Simulation summary

compound; symmetry; system; theory; result
LaRhGa; Amm2; -; HISS; DOS within ~0.4 eV of EF 0.540 states/eV per atom
La2CCl2; No. 164; at the lattice parameters of Gd2CCl2; HISS; computed Eg 1.0 eV